| compound | space group | experiment | theory | plasma energy ħω_p [eV] | root-mean-square Fermi velocity [×10⁵ m/s] | resistivity–mean free path product (ρλ) [×10⁻¹⁶ Ω m²] | minimum plasma frequency [eV] | maximum plasma frequency [eV] | resistivity–mean free path product along the best axis [×10⁻¹⁶ Ω m²] |
|---|---|---|---|---|---|---|---|---|---|
| LiPb2PdO6 | P21/c | - | DFT-r2SCAN | 2.10 | 2.55 | 31.7 | 1.63 | 2.47 | 23.9 |
| SmGaSb2 | C2221 | - | r2SCAN+rVV10 | 3.31 | 7.34 | 39.4 | 1.17 | 3.98 | 26.7 |
| Au2 Ni1 Pd4 | Cmmm, No. 65 | - | DFT-r2SCAN | 5.75 | 5.77 | 9.87 | 4.74 | 6.21 | 8.14 |
| As1 Mg1 Ni1 | Pnma, No. 62 | - | DFT-r2SCAN | 3.80 | 4.26 | 15.2 | 2.36 | 5.18 | 8.08 |
| Co1 Ga3 Sr1 | P63/mmc, No. 194 | - | DFT-r2SCAN | 1.33 | 2.50 | 84.1 | 1.28 | 1.41 | 61.8 |
| Mg1 N1 Sn1 | C2/m, No. 12 | - | r2SCAN+rVV10 | 5.00 | 9.98 | 20.2 | 1.75 | 6.00 | 14.1 |
| Au1 Ca1 In1 Mg1 | Cmc21, No. 36 | - | DFT-r2SCAN | 4.31 | 6.52 | 18.5 | 3.57 | 4.77 | 15.5 |
| Cu (copper) | R-3m, No. 166 | Cu (Fm-3m): plasma energy 9.3 eV (bulk) | DFT-r2SCAN | 8.77 | 10.8 | 6.97 | 8.57 | 8.86 | 6.64 |
| As1 La2 Rh3 | R-3m, No. 166 | - | DFT-r2SCAN | 4.11 | 4.29 | 14.5 | 3.44 | 5.19 | 9.71 |
| C3 Hf1 Ti2 | P-3m1, No. 164 | - | DFT-r2SCAN | 3.75 | 6.77 | 24.6 | 3.72 | 3.81 | 23.5 |
| LaVGe3 | P63/mmc | - | DFT-r2SCAN | 0.69 | 1.86 | 221 | 0.57 | 0.74 | 193 |
| Pd4 Si4 Y3 | Immm, No. 71 | - | DFT-r2SCAN | 3.01 | 3.32 | 20.5 | 2.61 | 3.49 | 16.8 |